Formula	Space group	Theory	Remark	Result
MgZn3W4N8	C2/m	r2SCAN	-	calculated density 11.26 g/cm3; ⟨d_NN⟩ 2.136 Å; unit-cell parameter a 22.06 Å; b-axis lattice constant 2.911 Å; lattice parameter c 5.039 Å; β angle of the conventional unit cell 103.2 °
Ba2Cu2S3O	Fmmm	r2SCAN	-	calculated density 4.803 g/cm3; ⟨d_NN⟩ 2.415 Å; unit-cell parameter a 8.605 Å; b-axis lattice constant 9.037 Å; lattice parameter c 9.140 Å; average distance between O and its 2 nearest neighbours 1.980 Å
FeMn2Pd2Ni3	P2/m	r2SCAN	not the ground state	calculated density 8.876 g/cm3; ⟨d_NN⟩ 2.575 Å; unit-cell parameter a 4.397 Å; b-axis lattice constant 2.768 Å; lattice parameter c 8.774 Å; β angle of the conventional unit cell 103.7 °
Zn3NiO4	Cmmm	HSE06	not the ground state	calculated density 6.891 g/cm3; ⟨d_NN⟩ 2.119 Å; unit-cell parameter a 6.011 Å; b-axis lattice constant 8.501 Å; lattice parameter c 3.007 Å; average distance between Zn and its 6 nearest neighbours 2.130 Å